| Crystal | Symmetry | Functional | Result |
|---|---|---|---|
| orthorhombic Y$_{2}$Au$_{3}$In | Fmmm | DFT-r2SCAN | abs. cross section per particle volume (small sphere in water, 400–700 nm) 24 μm²/μm³; abs. cross section per particle volume (small sphere in water, 700–1350 nm) 6.8 μm²/μm³ |
| orthorhombic LaNiIr | Imma | DFT-r2SCAN | 5d-projected electron count per Ir site in the occupied bands 8.0; occupied Ir 5d band center relative to the Fermi level -2.80 eV |
| orthorhombic Rh$_{5}$Al$_{2}$Si | Pbam | DFT-r2SCAN | ρλ along the worst axis 33.9 ×10⁻¹⁶ Ω m² |
| K3PaV2O8 | C2/m | DFT-r2SCAN | principal EFG component V$_{zz}$ at the V site 5.66 ×10²¹ V/m²; V quadrupolar asymmetry parameter η$_{Q}$ 0.20; V NQCC (absolute value) 7.12 MHz; frequency of the uppermost V NQR line 1.52 MHz |
| tetragonal Fe$_{5}$Ga$_{2}$Al | I4/mmm | DFT-r2SCAN | magnetization M 1.5 μB per atom |
| rhombohedral TiSnSe$_{2}$ | R-3m | DFT-r2SCAN | nearest-neighbour Ti–Se distance 2.55 Å; nearest-neighbour Sn–Se distance 2.95 Å |
| rhombohedral Ag$_{2}$PbHgBr$_{6}$ | R3 | r²SCAN+rVV10 | average volume per atom 29 Å3/atom |
| tetragonal Ca$_{6}$VO$_{8}$ | I4/mmm | r²SCAN+U | electron effective mass m* 5.50 m_0 |